{"formula": "Mo₃ReS₅Te₂Se", "sg": "Pm", "xc": "PET-MAD-S 1.6 (machine-learned potential)", "remark": "doubtful: it includes the strain energy of another functional's geometry", "ΔH_mix relative to Mo₃ReS₅Se₃ (Pm) and Mo₃ReS₅Te₃ (Pm) [meV/atom]": -3.657}